HSE gives the (001) surface of CaTiF6 in Fm-3m (12.3 Å film) an E<sub>vac</sub> − E<sub>VBM</sub> of 10.83 eV. HSEsol predicts that PbS (11-20) in P6<sub>3</sub>/mmc (4.1 Å thick) has an E<sub>vac</sub> − E<sub>VBM</sub> of 5.28 eV. Measurements on PbS (Fm-3m) find an ionisation energy of 5 eV (photoemission threshold). r²SCAN+D3(BJ)-ATM gives the (11-20) surface of LaZrSbO6 in P312 (5.4 Å film) an E<sub>vac</sub> − E<sub>VBM</sub> of 6.76 eV. GGA-PBEsol predicts that MgCd<sub>2</sub>STe<sub>2</sub> (11-20) in P3m1 (4.4 Å thick) has an E<sub>vac</sub> − E<sub>VBM</sub> of 5.81 eV. r²SCAN gives platinum substituting for rhodium (Pt<sub>Rh</sub>) in a sheet of RhAlCl<sub>6</sub> (1 out of 4) an E<sub>vac</sub> − E<sub>VBM</sub> of 6.39 eV. optB88-vdW gives the (100) surface of LiNbWO6 in P-421m (7.0 Å film) an E<sub>vac</sub> − E<sub>VBM</sub> of 7.81 eV. r²SCAN gives Cu<sub>2</sub>SnTe<sub>3</sub> (100) in Imm2 (4.3 Å thick) an E<sub>vac</sub> − E<sub>VBM</sub> of 4.66 eV. r²SCAN+D3(BJ) gives Sc<sub>3</sub>AuO<sub>6</sub> (100) in P-1 (9.6 Å thick) an E<sub>vac</sub> − E<sub>VBM</sub> of 5.91 eV. HSE gives the (100) surface of BaPdO3 in C2/m (14.6 Å film) an E<sub>vac</sub> − E<sub>VBM</sub> of 4.91 eV. HISS gives CdSbP (100) in C2 (6.6 Å thick) an E<sub>vac</sub> − E<sub>VBM</sub> of 4.80 eV. HSE predicts that Al<sub>2</sub>BAs<sub>3</sub> (100) in I-4m2 (9.4 Å thick) has an E<sub>vac</sub> − E<sub>VBM</sub> of 5.09 eV. HSE03 gives ZrSnS<sub>4</sub> (110) in Imma (7.7 Å thick) an E<sub>vac</sub> − E<sub>VBM</sub> of 6.65 eV. GGA-PBEsol predicts that Ba<sub>3</sub>Si<sub>2</sub>As<sub>4</sub> (001) in C2/c (6.5 Å thick) (remark: doubtful: this method may have relaxed the cell to another structure than the given one) has an E<sub>vac</sub> − E<sub>VBM</sub> of 3.67 eV. r²SCAN+D3(BJ)-ATM gives a nanosheet of HfPtSe<sub>2</sub>Te<sub>2</sub> in Cm (layer count 2) (remark: doubtful) an E<sub>vac</sub> − E<sub>VBM</sub> of 5.06 eV. r²SCAN+D3(BJ) gives MgBeSe<sub>2</sub> (110) in I-42d (10.0 Å thick) an E<sub>vac</sub> − E<sub>VBM</sub> of 6.32 eV. vdW-DF-cx predicts that Ag<sub>2</sub>B<sub>2</sub>SSe<sub>3</sub> (100) in C2 (4.5 Å thick) has an E<sub>vac</sub> − E<sub>VBM</sub> of 5.31 eV.